First-principles data

[EAM (force field)] Ag4Au2Cu intermetallic (Immm) (remark: doubtful: the cell and its end members may not have kept one structure): E_mix (ref. Ag6Cu and Au6Cu, both Immm) = 5.395 meV atom⁻¹
[HSE06] AgAu5Cu intermetallic (Imm2) (remark: doubtful: the cell and its end members may not have kept one structure): E_mix (ref. Ag6Cu and Au6Cu, both Immm) = -20.34 meV atom⁻¹